Task: estimate the DFT-r2SCAN result for CaAc2ThAs4 [P4/mmm, tetragonal].
Answer: net magnetic moment 0.00 μB/atom

Q: What does r2SCAN+rVV10 give for RaCaGe [P4/nmm, tetragonal]?
A: The net magnetic moment is 0.00 μB/atom.

Task: estimate the r2SCAN+rVV10 result for CaPtN [P-6m2, hexagonal].
Answer: net magnetic moment 0.00 μB/atom

Q: What does r2SCAN+rVV10 give for Na3AcI6 [C2]?
A: The net magnetic moment is 0.00 μB/atom.

Task: estimate the DFT-r2SCAN result for HfReN [P4/nmm].
Answer: net magnetic moment 0.00 μB/atom

Q: What does DFT-r2SCAN give for ThMn2AlSi2 [Cmmm, orthorhombic]?
A: The net magnetic moment is 0.00 μB/atom.

Q: What does r2SCAN+rVV10 give for AgBrCl4 [I4/mcm, tetragonal]?
A: The net magnetic moment is 0.00 μB/atom.

Q: What does DFT-r2SCAN give for Mg2CdAs2 [P3m1, trigonal]?
A: The net magnetic moment is 0.00 μB/atom.